Compound & Symmetry & System & Theory & Remark & Result \\
\hline
cubic CdTe & F-43m, #216 & in shear on (001) along [110], other stresses relaxed & r²SCAN & - & stiffness of the softest long-wavelength acoustic wave (at 31.5% shear strain) -0.1 GPa \\
cubic LiF & Fm-3m, #225 & in tension along [110], other stresses relaxed & r²SCAN & past the first instability in r2SCAN & stiffness of the softest long-wavelength acoustic wave (at 15% tensile strain) 4.4 GPa; stiffness of the softest long-wavelength acoustic wave (at 22.5% tensile strain) -7.3 GPa \\
Ni2Si & Pnma & Co2Si-type structure, axes b < a < c, in shear on (010) along [100], other stresses relaxed & r²SCAN & - & stiffness of the softest long-wavelength acoustic wave (at 12.2% shear strain) 16.7 GPa \\
tetragonal CuAl2 & I4/mcm, #140 & C16 structure, in tension along [110], other stresses relaxed & r²SCAN & the structure may change to another form before the highest stress; past the first instability in r2SCAN & stiffness of the softest long-wavelength acoustic wave (at 15% tensile strain) -11.5 GPa; stiffness of the softest long-wavelength acoustic wave (at 22.5% tensile strain) -38.7 GPa \\
orthorhombic NiSi & Pnma, #62 & MnP-type structure, axes b < a < c, in hydrostatic tension & r²SCAN & past the first instability in r2SCAN & stiffness of the softest long-wavelength acoustic wave (at 8% mean linear strain) -2.2 GPa; stiffness of the softest long-wavelength acoustic wave (at 10% mean linear strain) -136.1 GPa \\
CoAl & Pm-3m & in uniaxial strain normal to (100), lateral lattice held & r²SCAN & run without spin, though a magnetic state lies lower at the highest stress & stiffness of the softest long-wavelength acoustic wave (at 18% tensile strain) 32.1 GPa; stiffness of the softest long-wavelength acoustic wave (at 27% tensile strain) 18.5 GPa \\